With r2SCAN+rVV10, we obtain for D022 NbPd3 (space group I4/mmm) a density of states within about 0.4 eV of the Fermi level of 0.469 states/eV per atom. Calculations on IrBa$_2$O$_6$ (space group P6$_3$mc) with DFT-HSE06 yield a density of states within about 0.4 eV of the Fermi level of 0.498 states/eV per atom.